Simulation summary

At the PBE+D3(BJ) level, a 2D slab of trigonal WSSe [P-3m1, no. 164] (2L) shows an energy of cleavage of 0.62 J m⁻².